First-principles data

SevenNet-0 (machine-learned potential) run on Ge1 Ni1 Pt1 Si1 (space group #31) finished: lowest optical phonon at the zone centre (negative if imaginary) = 52.31 cm⁻¹